Calculated properties

[LDA] intermetallic Ti3In (space group Pm-3n, #223): cell volume per atom = 17 Å³/atom
[SevenNet-0 (machine-learned potential)] K2Cd2OSe2 (space group C2/m, #12): cell volume per atom = 27 Å³/atom